Computed values

PbHg2MgTe3S (space group #1); HSE06 (remark: doubtful: it includes the strain energy of another functional's geometry); mixing enthalpy with respect to I-4 PbHg2MgTe4 and I-4 PbHg2MgS4 9.750 meV per atom